Calculated properties

Crystal	Symmetry	System	Functional	Remark	Formation energy with Fermi level at valence band top (charge +4) [eV]
YAl3N4	Cm	yttrium-site copper, an ordered alloy, in the growth that favours it most, with chemical potentials relative to the elements of 0 eV for Cu and -2.89 eV for Y	r²SCAN with HSE06 band edges	not converged with the cell's size; the host itself is unstable; the chemical potentials are unsure; an unsure finite-size correction; not checked against measurements	-1.41